DFT results

Q: What does HSE give for an As substitutional on Y in cubic Y<sub>2</sub>O<sub>3</sub> (Ia-3) (lattice site of multiplicity 8 and Wyckoff letter a, bonded to 6 O, bond lengths averaging 2.28 Å) (remark: the host's gap may be too narrow)?
A: The charge-state transition level (+2/0) referenced to the VBM is 2.46 eV, the charge-state transition level (+2/0) under the CBM is 3.20 eV, the charge-state transition level (0/-2) referenced to the VBM is 4.44 eV and the charge-state transition level (0/-2) under the CBM is 1.21 eV.

Task: estimate the detailed balance with unit sticking on rev-vdW-DF2 result for adsorbed AlCp(CH<sub>3</sub>CH(CH<sub>2</sub>)CH<sub>3</sub>)2 on the Al–Ir-terminated (110) surface of IrAl (remark: this method missed its lab check on binding energies).
Answer: log10(k<sub>des</sub>/s⁻¹) at 200 °C -13.3, log10(k<sub>des</sub>/s⁻¹) at 300 °C -7.2 and log10(k<sub>des</sub>/s⁻¹) at 400 °C -3.0

Task: estimate the RPBE-D3//r2SCAN+rVV10 result for SiH<sub>2</sub>Cl<sub>2</sub> adsorbed on chlorinated rutile TiO<sub>2</sub>(110) with 2.6 terminal and 2.6 bridging Cl per nm² (molecular adsorption, coverage 0.87 nm⁻²) (remark: not checked against measurements; depends on the slab's thickness; at best metastable, as a reacted form is lower in r2SCAN+rVV10).
Answer: binding energy to the surface (negative if bound) -0.56 eV

Task: estimate the ωB97X-D3(BJ) result for gaseous As(iPr)Cl2⁻ (doublet, anion of: dichloro(isopropyl)arsine).
Answer: distance between the central As atom and a coordinating C atom 1.989 angstrom, shortest center-to-ligand As-Cl distance 2.465 angstrom, maximum As–Cl distance (central atom to ligand) 2.494 angstrom, narrowest C–As–Cl angle 88 deg, widest angle at arsenic between As–C and As–Cl bonds 91 deg and Cl–As–Cl valence angle 164 deg

Task: estimate the ωB97X-D3(BJ) result for gaseous AlMe2(NH3) (name: amminedimethylaluminium).
Answer: zero-point energy 2.972 eV

Q: What does ωB97X-D3(BJ) give for gaseous SnH2(NMe2)2⁺ (doublet, cation of: bis(dimethylamido)dihydridotin)?
A: The lowest integrated Hirshfeld spin density on a dimethylamido (NMe2) ligand is 0.00 and the highest Hirshfeld spin population ρ<sub>spin</sub> on a single NMe₂ ligand is 0.97.

Task: estimate the r2SCAN+rVV10 result for the reaction Zr(Me2amd)* + 3 F* → Zr vacancy + ZrF3(Me2amd)(g) (Me2amd = N,N'-dimethylacetamidinate) at a top Zr atom (originally bonded to 6 F) on ZrF<sub>4</sub> (β polymorph), (-111) surface (1.80 nm² supercell) (remark: not checked against measurements).
Answer: etch product desorption energy 3.23 eV

Task: estimate the r²SCAN result for an O atom (bonded to 2 In and 1 Ga; 3.68 Å from the defect) at an O vacancy (charge 0; the missing O was bonded to 2 In, 1 Ga and 1 Zn; nearest metals Ga at 1.6 Å, In at 1.7 Å, Zn at 2.1 Å, In at 2.5 Å and In at 3.5 Å) in amorphous phase of In-Ga-Zn-O with 2:3:1 cation stoichiometry (remark: not checked against measurements; a learned potential made the glass; with the core hole its sign may differ).
Answer: initial-state O 1s core-level shift (CLS) from the mean O binding energy in the defect-free film 0.06 eV and O 1s BE shift (initial state only, same atom, defective minus pristine) 0.00 eV

Task: estimate the r²SCAN result for an excess Bi atom in non-crystalline Si<sub>3</sub>N<sub>4</sub> (charge state +1, ground-state site in each structural model, averaged over models) (remark: this method missed its lab check; a learned potential made the glass; the guest binds to a flaw of the glass in some cells).
Answer: first-neighbour distance of the Bi atom 2.29 angstrom

Task: estimate the LDA on r2SCAN+rVV10 geometries result for N-for-O substitution at the (010)-plane 180° ferroelectric domain wall in o-phase (Pca2_1) Hf<sub>0.5</sub>Zr<sub>0.5</sub>O<sub>2</sub> (no sign change of the tetragonal order parameter at the wall, polar sheets in register, layer-by-layer cation order along c, charge -1 defect at (x, y, z) = (0.25, 0.25, 0.25) of the nonpolar parent cell, 4-fold O site, one every 53 Å² of wall, O remains in its metal tetrahedron during wall migration) (remark: not checked against measurements; uncorrected for its images' field, which can attract the wall).
Answer: E<sub>a</sub> for the wall step through the defect, easier direction 0.080 eV, domain-wall step barrier through the defect, harder direction 0.300 eV, highest overall energy barrier for domain-wall motion past the defect in the easier direction 0.319 eV and overall energy barrier for the domain wall to pass the defect, harder direction 0.330 eV

Task: estimate the ωB97M-V//ωB97X-D3(BJ) result for the gas-phase ion-pair formation e⁻ + CuH(hfac) → CuH⁺ + hfac⁻ + e⁻ (hfac: hexafluoroacetylacetonato) (remark: not checked against measurements).
Answer: thermodynamic threshold (T = 0 K) 8.10 eV

Task: estimate the GGA-PBEsol result for Al-doped rutile TiO<sub>2</sub> with 1 Al replacing Ti and 1 interstitial H per 8 formula units (most stable of the configurations considered, sp. gr. P1, a ≤ b (ideal rutile axes), single domain at 0 K, cell fixed at its stress-free shape and volume) (remark: the same calculation in r2SCAN+rVV10 missed its lab check; undoped rutile TiO2 comes out much too soft).
Answer: differential permittivity along c averaged over fields from −1 to +1 MV/cm 153, induced dipole moment per unit volume at 1 MV/cm along +c or −c, whichever is dielectrically stiffer 13.43 μC cm⁻², charged energy density at 1 MV/cm along c, in the less polarisable sense 6.23 J/cm³, induced polarization P<sub>ind</sub> at E = 1 MV/cm (along c, softer polarity) 13.55 μC cm⁻² and energy storage density at 1 MV/cm in the softer direction along the c axis 6.24 J/cm³